- hexagonal boron nitride, silicon substitutional on boron next to a beryllium substitutional on boron, at the measured lattice, charge +1, spin 1/2, about C1 symmetry, nucleus: Be with 3 N at 1.55 to 1.58 Å, part of the defect, 1.58 Å from the atom with the most spin: DFT-HSE06 A_iso(⁹Be) 3.83 MHz, ⁹Be anisotropic hyperfine parameter b (A∥ = a + 2b) -1.02 MHz, ⁹Be quadrupole coupling constant 2.38 MHz, electric field gradient asymmetry parameter 0.35, local spin population from Voronoi analysis 0.000 electrons, Ns↑ − Ns↓ in the atom's PAW sphere -0.003 electrons